Task: estimate the r²SCAN result for a (111) slab of δ-titanium dihydride (Fm-3m) (15.3 Å thick film).
Answer: surface energy γ 1.35 J m⁻²

Q: What does GGA-PBE give for a (0001) slab of rhombohedral AgLi2Ge (R-3m) (14.4 Å thick film)?
A: The electronic DOS g(EF) is 0.151 states/eV per atom.

Q: What does GGA-PBE give for a (11-20) slab of rhombohedral InZnScO4 (R3m) (6.9 Å thick film)?
A: The IP is 5.47 eV.

Q: What does GGA-PBE give for bromine incorporated on the selenium sublattice in pyrite-type osmium diselenide (1-in-16 replacement)?
A: The density of electronic states g(E) within roughly 0.4 eV on either side of the Fermi level is 0.120 states/eV per atom.

Task: estimate the GGA-PBE result for In2Al3Sb5 (R3m).
Answer: theoretical energy gap 0.33 eV

Q: What does r²SCAN give for Mo2Pt2SSe4Te3 (Pm) (remark: doubtful: it includes the strain energy of another functional's geometry)?
A: The mixing enthalpy with respect to Pm Mo4SSe4Te3 and Pm Pt4SSe4Te3 is 76.22 meV atom⁻¹.

Task: estimate the r²SCAN result for a (001) slab of C54 titanium digermanide (6.6 Å thick film) (remark: doubtful: it includes the strain energy of another functional's geometry).
Answer: surface energy γ 1.70 J m⁻²

Q: What does HSE06@PBE give for Mg3ZnGe2Si2N8 (P1)?
A: The theoretical energy gap is 4.33 eV.

Q: What does SCAN give for Li2RhGa (F-43m)?
A: The density of electronic states g(E) within roughly 0.4 eV on either side of the Fermi level is 0.312 states/eV per atom.

Q: What does r²SCAN give for monoclinic GeSSe (P2/m) (remark: doubtful: it includes the strain energy of another functional's geometry)?
A: The ΔEf is -0.20 eV/atom.

Q: What does LDA give for a two-dimensional crystal of hexagonal molybdenum ditelluride (3 layers thick)?
A: The electron effective mass is 0.53 m_0.

Q: What does r²SCAN give for a (11-20) slab of delafossite CuLaO2 (R-3m) (7.6 Å thick film)?
A: The theoretical energy gap is 2.35 eV.